First-principles data

1. orthorhombic Ba5B3O9CN (C2221, no. 20), (130)-oriented surface: DFT (r2SCAN) surface energy 0.76 J m-2
2. ScNbNi2Sn2 (I-42d), (001) surface, no spin: DFT (r2SCAN) (remark: may be polar) surface energy 2.00 J m-2